Computed values

We ran BEEF-vdW on rev-vdW-DF2 geometries on an ordered monolayer of the phosphonic acid C18H39O3P (R-PO(OH)2 → RPO3H* + ½ H2, R = octadecyl) on clean Rh(111) (remark: this kind of calculation missed its lab check) and found that its packing density with the lowest energy per molecule (out of 3.22, 4.02 and 4.6) is 4.60 molecules/nm². We ran rev-vdW-DF2//r²SCAN+rVV10 on the reaction Ga(C2H5)3(g) + NH2* → NH(Ga(C2H5)2)* + C2H6(g) (exchange with a surface group; the two bonds swap partners) at a surface In atom on InN(0001) with co-adsorbed H on surrounding sites (H on three top atoms in four, a neighbouring In bears H, 1.30 nm² cell) (remark: not checked against measurements; a higher saddle may lie on the way; a lower path may exist; the saddle covers only a later part of the step; the surface rearranged as it relaxed) and found that its activation barrier (from the start of the path) is 1.71 eV and its transition-state energy (relative to the separated reactants) is -0.49 eV. We ran rev-vdW-DF2 on Al(N(CH3)3) adsorbed on Al/Cu-terminated η2-CuAl(001) (axes b < c < a) and found that its shortest bond from adsorbate Al to surface Al is 2.59 Å, its shortest bond from adsorbate Al to surface Cu is 2.64 Å, its Al-N bond length within the adsorbate is 2.10 Å and its C-N bond length within the adsorbate is 1.48 Å. We ran RPBE//r²SCAN+rVV10 on the etch step (*O)2SiF2 + CF3(g) → (*O)SiF2• + *OCF3 (CF3• breaking the Si-O back bond, from the O side; once the site has reacted with 1 HF) on SiO2(101) (α-cristobalite, 4.9 F/nm²) (1.63 nm² cell) (remark: not checked against measurements) and found that its adsorption energy before reaction (negative if bound) is 0.19 eV and its reaction energy (from the separated reactants to the product, at the best site found) is 2.11 eV.